compound & case & functional & remark & ΔE of reaction with adsorbates at infinite separation [eV] \\
\hline
reaction Mo((CH3)3CN)2* → Mo(CH3C(CH2)(CH3)N)((CH3)3CN)* + H* on Mo(111) & - & r2SCAN+rVV10//rev-vdW-DF2 & this method puts whole depositions too far uphill & -0.10 \\
the reaction SiH* → H* + Si* on Ru(0001) precovered with 11.8 F per nm² & 1.02 nm² cell & r2SCAN+rVV10//rev-vdW-DF2 & not checked against measurements; an adsorbed state may be short-lived & 0.68 \\